| Crystal | Symmetry | System | Functional | Remark | Result |
|---|---|---|---|---|---|
| HfVW2 | F-43m | - | DFT (PBEsol) | - | θ_D from the mean sound velocity 289.6 K |
| Au2SiS3 | Cc | - | HSE06 hybrid DFT | - | formation enthalpy -0.31 eV atom⁻¹ |
| Cd3Hg2S5 | R3m | - | Stillinger-Weber (force field) | without LO-TO splitting | highest Γ-point phonon frequency 378 cm⁻¹ |
| LaScS2 | P4/mmm | - | SOGGA11 | - | formation enthalpy -1.96 eV atom⁻¹ |
| AgAuAl2Se4 | I-4 | - | HISS+SOC | - | harmonic mean of the directional hole effective masses 0.470 mₑ |
| CaPbHf2O6 | Imm2 | - | r2SCAN+rVV10 | - | volume per atom 13.3 Å³ per atom |
| SrZnO2 | Pnma | at 8 GPa | r2SCAN meta-GGA | without LO-TO splitting | highest Γ-point phonon frequency 672 cm⁻¹ |
| rhombohedral BaTiO3 | - | +2% biaxial strain in the (10-10) plane | vdW-DF-C09 | - | strain energy E_s 7.829 meV atom⁻¹; average in-plane stress (tensile positive) 4.680 GPa |